Calculated properties

According to r²SCAN, tetragonal Zr2FePdSb2 (I-42d) has an elastic constant C11 of 231 GPa, an elastic constant C12 of 93.8 GPa, an elastic constant C13 of 87.7 GPa, an elastic constant C33 of 242 GPa, an elastic constant C44 of 67.0 GPa and an elastic constant C66 of 62.1 GPa.
According to r²SCAN, La8CoRhIr2 (P2/m) has a Drude plasma energy ħΩ_p of 2.46 eV, a Fermi-surface rms average of vF of 3.24 ×10⁵ m/s, a ρλ of 27.8 ×10⁻¹⁶ Ω m², a smallest principal plasma frequency of 2.27 eV, a plasma frequency along the direction where it is highest of 2.62 eV and a resistivity–mean free path product along the best axis of 25.8 ×10⁻¹⁶ Ω m².
At the r²SCAN+U level, γ-iron oxyhydroxide (Cmcm) shows a Curie-Weiss temperature θCW of -474 K. Experimentally, FeO2H (β, I4/m) has a Curie-Weiss temperature of -640 K.
According to r²SCAN, monoclinic K3CrRh2Se6 (C2/m) has a hole effective mass at 16° from the a axis of 0.95 m_0, an effective mass of holes in the b direction of 1.6 m_0 and a m* of holes at 16° from the normal to (001) of 3.7 m_0.